ωB97X-D3(BJ) run on gaseous RuHF3⁻, quartet, anion of: trifluorohydridoruthenium finished: θ_max(F–Ru–H) = 158 deg